Computed values

Nb_6 on the α-cristobalite SiO<sub>2</sub>(101) surface, surface F concentration 4.9 nm⁻², lowest-energy structure found, unreacted with the surface | PBEsol (remark: the same calculation in r2SCAN+rVV10 missed its lab check; rests on an intact structure that is metastable against reacting with the surface) | island binding energy per atom with respect to well-separated adatoms (> 0 if bound): 4.61 eV | detachment energy of one atom to an isolated adatom: 5.79 eV | formation energy per atom with respect to bulk metal: 2.68 eV | reaction energy for dissociation into adsorbed fragments of 4 and 2 atoms: 5.93 eV | reaction energy for dissociation into adsorbed fragments of 3 and 3 atoms: 5.87 eV
ordered Hf<sub>0.5</sub>Zr<sub>0.5</sub>O<sub>2</sub> (Pc), vacancy-Mg pair (V<sub>O</sub>–Mg<sub>Hf</sub>), polar orthorhombic phase, Hf and Zr in alternate (001) planes, charge -1, spin 1/2, on the O site with 2 Hf and 1 Zr at a mean 2.11 Å, about C1 symmetry, nucleus: Hf with 6 O at 2.01 to 2.23 Å, 3.58 Å from the atom with the most spin | HSE06 (remark: the isotropic part lacks core polarization) | isotropic hyperfine coupling constant of ¹⁷⁷Hf: 81.0 MHz | dipolar ¹⁷⁷Hf hyperfine coupling constant T (A∥ = a<sub>iso</sub> + 2T): 9.36 MHz